DFT results

Crystal & Space group & Case & Method & Remark & Result & expt. \\
\hline
α-cristobalite SiO2 & P41212 & - & DFT-PBE & doubtful: it includes the strain energy of another functional's geometry & enthalpy of formation -2.8 eV per atom & formation enthalpy = -906 kJ/mol (α-cristobalite, 298 K) \\
HfCoNiSi2 & I-4m2 & neutral Co vacancy (VCo), 25 atoms per supercell, pure elements as reference & DFT-PBEsol & - & E_f 1.2 eV & - \\
W2Mo & P-3m1 & neutral W-on-Mo antisite, 27-atom cell, Mo-rich & DFT (LDA) & doubtful: it includes the strain energy of another functional's geometry & E_f 0.0 eV & - \\
Ga6N5P & P3m1 & C substituting for N (CN) (site 2 of 5), substitution level 1/15 & vdW-DF-C09 & doubtful: it includes the strain energy of another functional's geometry & substitution energy E_sub 2.1 eV & - \\